GGA-PBE run on orthorhombic InPtSc (Pnma) finished: atomic volume = 20.1 Å³/atom
r²SCAN+U run on BaCrF4 (R-3) finished: atomic volume = 17.6 Å³/atom
r²SCAN+U run on trigonal B6Ni2O11 (P3_121) (remark: the magnetic order is undecided) finished: largest atomic magnetic moment = 1.71 Bohr magnetons, saturation magnetic polarisation J_s = 0.32 T
r²SCAN run on triclinic Mn5O24S6 (P-1) finished: largest atomic magnetic moment = 4.32 Bohr magnetons, saturation magnetic polarisation J_s = 0.34 T
r²SCAN run on CaBe2F6 (P2) finished: calculated minimum direct band gap = 8.92 eV
r²SCAN run on cubic InMgNi4 (F-43m) finished: atomic volume = 13.1 Å³/atom
PBE0 run on tetragonal F2K (I4/mcm) finished: calculated band gap = 5.16 eV
r²SCAN+rVV10 run on tetragonal S2Sn (I-42d) finished: calculated band gap = 2.14 eV; vs experiment: S2Sn (P-3m1): band gap 2.31 eV
r²SCAN+D4 run on orthorhombic AcI3 (Cmcm) finished: theoretical density = 6.06 g cm⁻³
GGA-PBE run on orthorhombic La3Ni (Pnma) finished: magnetic moment = 0.00 μB per atom
r²SCAN run on trigonal Be2Si2Ti (P-3m1) finished: atomic volume = 13.4 Å³/atom
r²SCAN run on MgIr5Be2B2 (Cmmm) finished: E_form = -0.49 eV/atom
r²SCAN run on hexagonal AlLa3 (P6_3/mmc) finished: theoretical density = 5.93 g cm⁻³, decomposition energy ΔE_d (compound minus competing phases) = 42 meV/atom, atomisation energy per atom = 4.06 eV/atom, Fermi-level density of states = 1.20 per eV per atom; vs experiment: AlLa3 (hexagonal, P63/mmc): density 5.971 g/cm³ (X-ray density)
r²SCAN run on tetragonal Mg2PtZr7 (P4mm) finished: theoretical density = 6.61 g cm⁻³, decomposition energy ΔE_d (compound minus competing phases) = 52 meV/atom, Fermi-level density of states = 0.83 per eV per atom
r²SCAN run on tetragonal Mg4PbTl (P4/mmm) finished: theoretical density = 5.37 g cm⁻³, atomisation energy per atom = 2.06 eV/atom, Fermi-level density of states = 0.297 per eV per atom
GGA-PBE run on orthorhombic Co2Fe4Mn3Si3 (Imm2) finished: magnetic moment = 0.92 μB per atom
r²SCAN run on monoclinic KO4Rb2V (P2_1/m) finished: atomic volume = 19.2 Å³/atom
r²SCAN run on tetragonal FeIr5Mn3Sc (I4_1md) finished: atomic volume = 14.2 Å³/atom
r²SCAN+U run on monoclinic Ni3O8Pb2 (C2/m) finished: largest atomic magnetic moment = 1.69 Bohr magnetons, saturation magnetic polarisation J_s = 0.00 T, energy change from FM to the most stable non-FM ordering = -26 meV per magnetic atom
r²SCAN run on ScBeB (P63/mmc), (11-22) surface finished: γ_surf = 2.20 J m-2
GGA-PBE run on monoclinic B2Si2Ta3Zr3 (Pm) finished: theoretical density = 9.57 g cm⁻³, decomposition energy ΔE_d (compound minus competing phases) = 132 meV/atom, atomisation energy per atom = 7.12 eV/atom, Fermi-level density of states = 0.48 per eV per atom
r²SCAN run on orthorhombic CdF3Tl (Amm2) finished: magnetic moment = 0.00 μB per atom
r²SCAN+rVV10 run on orthorhombic Mn2Se4Zr (Cmmm) finished: E_form = -1.17 eV/atom
r²SCAN+U+rVV10 run on rhombohedral I6MnNb (R3) (remark: the magnetic order is undecided) finished: largest atomic magnetic moment = 4.60 Bohr magnetons, saturation magnetic polarisation J_s = 0.24 T, unsigned degree of spin polarisation at E_F = 100 %, energy change from FM to the most stable non-FM ordering = -7 meV per magnetic atom